Simulation summary

| crystal | system | method | remark | E_seg at the most stable segregation site, relative to a substitutional site in bulk CuAl2 (negative if bound) [eV] |
|---|---|---|---|---|
| Mo-for-Al substitution at the Σ5 (310)[001] STGB of θ-CuAl2 | 1 solute atom per 0.91 nm² | PBEsol | not checked against measurements | -0.53 |
| Mn replacing Al at the coincident-site interface formed by Al-terminated θ-CuAl2(001) and TiN(001) | solute coverage 1 atom per 0.72 nm², 1:4 coincidence cell, 0° rotation, TiN strained 0.3% and 0.3% | RPBE | not checked against measurements; an idealized interface, with no sites tried inside the TiN | -0.24 |
| Co replacing Cu at the coincident-site interface formed by Al-terminated θ-CuAl2(001) and N-terminated WC-type TaN(0001) | solute coverage 1 atom per 1.08 nm², 3:15 coincidence cell, 15° rotation, TaN strained 0.1% and -3.7% | r²SCAN | not checked against measurements; an idealized interface, with no sites tried inside the TaN | 0.22 |
| Sn substituting for Cu at the coincidence interface of Al-terminated θ-CuAl2(001) with two sheets of graphene | one solute atom per 1.08 nm², matched at 3:20 surface cells, rotated by 15°, graphene strained by 3.5% and -0.4% | r²SCAN+rVV10 | not checked against measurements; an idealized interface, with no sites tried inside the graphene | -1.16 |